First-principles data

compound  space group  case  theory  remark  result
(100) surface of Si0.5Ge0.5 in the 2×1 reconstruction with one H at each end of every dimer  -  etch step (*Ge)2(*SiH)Ge• + F2(g) → (*Ge)2(*SiH)GeF + F(g) (the dangling bond taking F from F2), 1.22 nm² supercell  HSE06-D3(BJ)//r2SCAN+rVV10  not checked against measurements; one random arrangement of the alloy; other bonds change too  ΔE_rxn with reactants and products at infinite separation -3.24 eV; ΔE (separated reactants → adsorbed products) -6.61 eV; E_des of the gaseous product 3.37 eV
(110) ZnF2 surface  -  ligand transfer F* + SiBr4 → Br* + SiFBr3, which hands Br to a top Zn atom (originally bonded to 5 F), surface unit cell of 1.65 nm²  HSE06-D3(BJ)//r2SCAN+rVV10  r2SCAN+rVV10 missed its lab check on barriers  activation barrier relative to the adsorbed state 0.69 eV; ETS − E_separated reactants -0.23 eV; Ea,rev (from the adsorbed products) 1.10 eV
amorphous In-Zn oxide (In:Zn = 2:1)  -  O atom (bonded to 2 In and 1 Zn; 1.77 Å from the defect) at interstitial H (charge -1; as a hydroxyl; nearest metals In at 2.6 Å, In at 2.8 Å, In at 2.8 Å, In at 2.8 Å and In at 3.2 Å)  LAK on r2SCAN geometries  such values missed their lab check; a learned potential made the glass; it may ionize in a larger cell; metals trap two of the electrons, and in HSE06 such forms are almost never as stable as charge +1; includes a lasting rearrangement of the glass  ¹⁷O QCC (C_Q) -3.45 MHz
amorphous Zn2SiO4  -  reaction Si-O + H2 → Si-H + H-O of one molecule with one Si-O bond, at one 1.61 Å bond picked as typical, with the attacked Si bonded to 4 O, and the leaving O to 1 Si and 2 Zn at angles of 118° and 148° to the bond  PBE0-D3(BJ) on r2SCAN+rVV10 geometries  barely checked against measurements; a learned potential made the glass; other bonds change too; probably about 0.2 eV too low, to judge by coupled cluster on molecules; the search is unsure in glasses with a metal; reducing the cations instead may be far more favourable; the highest of 2 saddles; the attacked bond doesn't fully break; a higher saddle may lie on the way  TS energy (relative to the isolated molecule and bare glass) 1.83 eV; activation energy relative to the molecule's lowest-energy state next to the bond 1.93 eV
amorphous In-Ga-Zn-O (In:Ga:Zn = 2:1:3)  -  O atom (bonded to 2 In and 2 Zn; 3.64 Å from the defect) at interstitial H (charge +1; as a hydroxyl; nearest metals Ga at 2.5 Å, In at 2.5 Å, Ga at 2.8 Å, Zn at 2.9 Å and In at 2.9 Å)  r2SCAN meta-GGA  not checked against measurements; a learned potential made the glass; without the cell's charged background, about 0.2 eV higher per unit of positive charge; with the core hole its sign may differ  initial-state O 1s core-level shift (CLS) from the mean O binding energy in the defect-free film 0.18 eV; ΔEB(O 1s, initial state) with respect to the same site in the defect-free cell 0.25 eV
β-Si3N4  P63/m  P on Si's site, charge -3, P relaxed off the site, like an interstitial beside a vacancy, no free-carrier scattering, 1e20 defects/cm³  r2SCAN + T-matrix and Boltzmann transport  this method missed its lab check on dopants that give free carriers; the defect's scattering is probably a little low; this method makes the pure crystal's conductivity far too high  ⟨τph-def⁻¹⟩ at 2 THz (IFC perturbation only) 0.84 ns⁻¹; ⟨τph-def⁻¹⟩ at 3 THz (IFC perturbation only) 9.1 ns⁻¹; ⟨τph-def⁻¹⟩ at 4 THz (IFC perturbation only) 21 ns⁻¹; ⟨τph-def⁻¹⟩ at 6 THz (IFC perturbation only) 200 ns⁻¹; ⟨τph-def⁻¹⟩ at 8 THz (IFC perturbation only) 210 ns⁻¹; ⟨τph-def⁻¹⟩ at 12 THz (IFC perturbation only) 210 ns⁻¹
Q³ α-cristobalite SiO2(101) surface (4.9 SiOH nm⁻²)  -  band of the O-H stretch of weakly hydrogen-bonded OH bonded to Si (the higher in wavenumber of 2 such; 2 modes per cell) at the reacting site before the step O-SiMe3* + Si2Cl6 → O-Si(SiCl3)Cl2* + SiMe3Cl (earlier: SiMe3(NMe2) binds at O-H and loses NMe2 as HNMe2; SiCl3 = trichlorosilyl), 1.6 nm² supercell  r2SCAN+rVV10  such values missed their lab check in r2SCAN+rVV10; rough for a hydrogen-bonded group  anharmonicity-corrected wavenumber (Morse model) 3557 cm^-1
Mo–Cl bond scission in surface-bound Mo((CH3)3CN)2Cl2, yielding Mo((CH3)3CN)2Cl* and Cl*, on a (110) molybdenum surface with 14.3 coadsorbed Al atoms per nm²  -  1.75 nm² surface supercell  optB88-vdW//rev-vdW-DF2  the same calculation in rev-vdW-DF2 missed its lab check on clean surfaces' barriers; the clean surface's value is doubtful  change in apparent activation energy relative to the clean surface, both measured from the gas phase 2.69 eV
cubic palladium  #225  phosphorus interstitial migration, P_P2 = 1 bar, hypothetical dilute solution with compound formation suppressed  r2SCAN+rVV10 + harmonic transition-state theory on rescaled r2SCAN geometries and vibrations  not checked against measurements; run without spin, though r2SCAN would give the crystal moments; beyond the dilute limit, so only a formal value  log₁₀ of the permeability Φ (atoms m⁻¹ s⁻¹) at 100 °C 30.1; log₁₀ of the permeability Φ (atoms m⁻¹ s⁻¹) at 400 °C 24.8; log₁₀ of the permeability Φ (atoms m⁻¹ s⁻¹) at 800 °C 22.4
trigonal ditantalum nitride  #162  bound B–vacancy pair, with the vacancy on the Ta site,, B with 5 Ta and 2 N neighbors, incl. Ta vacancy formation, μ_B from B2H6 with H2 as product, μ_Ta from pure Ta  r2SCAN+rVV10 on rescaled r2SCAN geometries  not checked against measurements; a site further from the vacancy may bind it more  solution energy without ZPE correction 2.77 eV; zero-point-corrected dissolution energy (zero-point term from r²SCAN) 2.44 eV
surface-hydroxylated anatase TiO2(001) (4.7 OH_t/nm²)  -  surface Ti atom (bonded to 6 O; 1.6 Å below the adsorbate-free surface's top heavy atom) beside intact adsorbed HfCl4, adsorption density 0.78 nm⁻²  r2SCAN on r2SCAN+rVV10 geometries  the real surface's full reconstruction is left out  ground-state QTAIM charge of Ti 2.33 e
RhSi  Pnma  Pt migration by the vacancy mechanism, on Si's site, paired with a vacancy of Si, axes b < a < c  r2SCAN meta-GGA  -  Bader charge on Pt at the saddle point -0.84 e; m_Pt at the TS 0 μB; saddle-point relaxation volume 4.3 Å³; shortest Pt-Si interatomic distance at the saddle point 2.25 angstrom; shortest Pt-Rh interatomic distance at the saddle point 2.57 angstrom
freestanding (-111)-oriented monoclinic Hf0.5Zr0.5O2 (P21/c) thin film with a thickness of 6 cation layers  -  Hf and Zr in alternate planes, bare, doped with 1 Y for Hf and 1 interstitial H per 44 Å² cell, dopants in the outermost cation layer  PBEsol on r2SCAN+rVV10 geometries  the same calculation in r2SCAN+rVV10 missed its lab check  E_seg(Y) relative to the slab's central layers (negative means segregation is preferred) -1.561 eV per Y
hydroxylated cubic bixbyite In2O3(111) (3.4 bridging OH/nm²)  -  Hf atom (in C12H33HfN4; bonded to 4 N, and to O of the surface) of reacted Hf(NEtMe)4 (turned into C12H33HfN4 (with H from the slab, on O)), adsorption density 0.56 nm⁻²  HSE06 ΔSCF on r2SCAN+rVV10 geometries  its lab check passed, but had no case like this; its calibration, in a metal, may not carry over; other products may be lower; less sure for a transition metal in a compound  Hf 4f7/2 core-level binding energy (CLBE, from the surface's pre-adsorption vacuum level, aligned to one measured peak) 20.39 eV
polar orthorhombic (Pca21) HfO2 with Er on 6.25% of the cation sites and compensating vacancies on 1.56% of the O sites  -  (001) film at +2% biaxial strain, one quasi-random Hf30Er2O63 cell, uniform polarization reversal through the tetragonal structure  DFT-LDA  not checked against measurements; the tetragonal structure is no minimum here, so the path may pass by others  ferroelectric switching energy barrier 60.6 meV per formula unit; end-point energy difference of the switching path (final minus initial) at fixed dopant arrangement 12.8 meV per formula unit; ½ΔP on switching, c-axis component 46.7 μC/cm2
theta-aluminum oxide  #12  zinc interstitial migration, path: the lowest for long-range travel along one line, charge +2  DFT (PBEsol)  not checked against measurements  diffusion barrier 0.87 eV; migration volume (positive if pressure raises the barrier) -0.3 Å³; biaxial strain sensitivity of the activation energy for migration, (001) plane, tension positive -188 meV/%; strain sensitivity of the diffusion (migration) barrier, ∂Em/∂ε, uniaxial stress along [100], tension positive -38 meV/%
clean monoclinic HfO2(-111) surface  -  surface O atom (bonded to 3 Hf, and to Sn of the adsorbate; 0.4 Å below the adsorbate-free surface's top heavy atom) beside intact adsorbed Sn(NMe2)4, adsorption density 0.76 nm⁻²  r2SCAN+rVV10  -  shortest O–Hf bond 2.15 angstrom; longest O–Hf bond length 2.34 angstrom; O–Sn bond length to the adsorbate 2.41 angstrom
cubic trinickel aluminide  #221  nitrogen interstitial migration, NH3 and H2 partial pressures of 1 bar each, dilute-solution approximation, compound formation neglected  r2SCAN + harmonic transition-state theory  not checked against measurements; run without spin, though r2SCAN would give the crystal moments  log₁₀ of the permeability Φ (atoms m⁻¹ s⁻¹) at 100 °C -12.5; log₁₀ of the permeability Φ (atoms m⁻¹ s⁻¹) at 400 °C 3.9
dimerized Si(100) (2×1) with a monolayer of Cl, one on each dimer atom  -  surface Si atom (bonded to 3 Si, and to C of the adsorbate; 1.9 Å below the adsorbate-free surface's top heavy atom) beside reacted AlMeCl2 (split into AlCl3 (with Cl from the slab, with no bond to the surface) and CH3 (on Si)), adsorption density 0.85 nm⁻²  r2SCAN+rVV10  other products may be lower  minimum Si–Si bond length 2.36 angstrom; largest bond length d(Si–Si) 2.41 angstrom; Si–C bond length to the adsorbate 1.90 angstrom
amorphous oxide of Ga and Zn in the atomic ratio 1:5  -  O atom (bonded to 4 Zn; 3.09 Å from the defect) at an O vacancy holding one H (charge +1; as H on metal; the missing O was bonded to 1 Ga and 2 Zn; nearest metals Ga at 1.8 Å, Zn at 1.9 Å, Zn at 2.4 Å, Zn at 3.3 Å and Zn at 3.6 Å)  LAK on r2SCAN geometries  such values missed their lab check; a learned potential made the glass  ¹⁷O QCC (C_Q) -1.25 MHz
clean GaP(001)-(2×4) mixed-dimer reconstruction  -  reaction PH2C(CH3)3(g) → PHC(CH3)3* + H* (dissociative adsorption; PHC(CH3)3 goes to the Ga atom and H to the P atom) at the two atoms of one dimer (bare Ga and bare P), 2.36 nm² surface cell  HSE06-D3(BJ)//r2SCAN+rVV10  not checked against measurements  adsorption energy prior to reaction (negative values indicate binding) -1.21 eV; energy of reaction from isolated reactants to product -1.16 eV
CF2 on GaAs(100)-(2×2) terminated by As-S dimers  -  coverage 0.78 per nm², reacted: its C on 1 As and 1 S, inserted into a surface bond, and in the surface 1 As-S bond opened  ωB97M-V//r2SCAN+rVV10  not checked against measurements; other products may be lower  reactive adsorption energy relative to the gas-phase molecule (negative = exothermic) -1.90 eV
gaseous CH2tBu  -  name: neopentyl radical  G0W0@ωB97X-D3(BJ)//ωB97X-D3(BJ)  not checked against measurements  BE of occupied level 7 (levels counted from the highest, degeneracies grouped) 15.1 eV; BE of occupied level 8 (levels counted from the highest, degeneracies grouped) 15.6 eV; BE of occupied level 9 (levels counted from the highest, degeneracies grouped) 18.0 eV; BE of occupied level 10 (levels counted from the highest, degeneracies grouped) 21.2 eV; BE of occupied level 11 (levels counted from the highest, degeneracies grouped) 22.3 eV; BE of occupied level 12 (levels counted from the highest, degeneracies grouped) 25.9 eV
WCl5 adsorbed on Ge(100)-(2×1), with one OH and one H on each dimer, and every OH on the same side of the row  -  coverage 0.78 per nm², intact  r2SCAN+rVV10  not checked against measurements; a bond of the surface opens  Ead (negative values indicate attraction to the surface) -2.23 eV